Simulation summary

(110)-oriented cubic ScRhCoIn surface (F-43m), 8.8 Å film / MVS / electronic DOS in a window of about ±0.2 eV centered on the Fermi energy 0.676 states/eV per atom
HfTaS2Se2 (C2/m) / r2SCAN+rVV10+SOC / electronic DOS in a window of about ±0.2 eV centered on the Fermi energy 0.372 states/eV per atom
monoclinic Sb₂Se₂S (C2/m) / PET-MAD-S 1.6+D3(BJ) (machine-learned potential) / B0 40 GPa
triclinic Ag₄Hg₂Sn₂S₅ClSe₂ (P1), middle pair / HSE06 hybrid DFT / theoretical maximum gap around the Fermi energy 0.956 eV / theoretical ε(lowest unoccupied) − ε(highest occupied) 0.956 eV
tetragonal SrPdRuGe₂ (I-4m2) / DFT (PBEsol) / formation energy from the elements -0.63 eV atom⁻¹
Y2TaBiO8 (I-4m2) / HSE06+BSE / EB of the lowest-lying direct exciton 1.291 eV / optical gap (lowest bright exciton) 2.526 eV
orthorhombic BaLaNO (Pmc2₁), neutral point defect V_{O}, 32-atom cell / r2SCAN0 / theoretical maximum gap around the Fermi energy 1.772 eV / theoretical ε(lowest unoccupied) − ε(highest occupied) 1.772 eV
triclinic K₃H₂GeNO₃ (P-1) / DFT (PBEsol) / theoretical maximum gap around the Fermi energy 3.404 eV / theoretical ε(lowest unoccupied) − ε(highest occupied) 3.404 eV
Sn2HgBi2 (P-1), (001) surface, 11.5 Å film / r2SCAN meta-GGA / work function 4.16 eV
Ti₂Nb, slab model of the (001) surface, about 13 Å thick, with Zr for the outermost Ti / r2SCAN meta-GGA / work function 3.25 eV
rhombohedral CsNa₂Bi (R-3m) / r2SCAN meta-GGA / lattice parameter a 5.457 Å / lattice parameter c 19.16 Å
orthorhombic Ti₂AgAl₃ (Cmmm) / HSE06 hybrid DFT (remark: doubtful: it includes the strain energy of another functional's geometry) / formation energy from the elements -0.36 eV atom⁻¹
Y5CuTe4 (I4/m) / PET-OMat-S (machine-learned potential) / modulus of rigidity (Hill average) 26.20 GPa / polycrystalline Young's modulus (Hill) 67.69 GPa / C11 104.3 GPa / C12 31.52 GPa / C13 19.64 GPa / C33 138.3 GPa
1T-TiS2 (P-3m1), Ni substituting for Ti, 1 in 9 / DFT-LDA (remark: doubtful: it includes the strain energy of another functional's geometry) / substitution energy 3.97 eV
cubic Ti₃Sn (Pm-3m) / rVV10 / electronic DOS in a window of about ±0.4 eV centered on the Fermi energy 1.528 states/eV per atom
tetragonal CaMgIn (I4/mmm), neutral point defect V_{In}, 30-atom cell / r2SCAN+rVV10 / electronic DOS in a window of about ±0.4 eV centered on the Fermi energy 0.588 states/eV per atom
(110)-oriented tetragonal Sc₅Ir₄Pd surface (P4/mmm), 6.7 Å film / DFT (PBEsol) / electronic DOS in a window of about ±0.2 eV centered on the Fermi energy 0.580 states/eV per atom
tetragonal Ir₂PtNiAl₄ (P4mm) / r2SCAN+rVV10 / formation energy from the elements -0.91 eV atom⁻¹
alpha-Nb₂C (Pnma) / DFT (PBEsol) / formation energy from the elements -0.57 eV atom⁻¹; vs expt.: Nb2C (β, hexagonal): formation enthalpy = -195.1 kJ/mol, or -0.674 eV/atom (298 K)
cubic MgRuCoSi (F-43m) / PET-OMat-S (machine-learned potential) / volume 12.6 Å3/atom
WMo3Se4Te4 (Cm), sheet, 1 layer / r2SCAN+D3(BJ)-ATM / formation energy from the elements -0.39 eV atom⁻¹
Pt9Pd2Zn (P4/mmm), neutral Pt vacancy (site 3 of 4), 48-atom cell / BEEF-vdW / electronic DOS in a window of about ±0.4 eV centered on the Fermi energy 1.216 states/eV per atom
(100)-oriented monoclinic LaAg₅Zn₇ surface (C2), 4.6 Å film / HSE06 hybrid DFT / work function 4.06 eV
orthorhombic Cu₃SbS₄ (Pmn2₁), point defect Be_{Cu} (site 2 of 2), 1 in 12 / DFT (PBEsol) / substitution energy -0.96 eV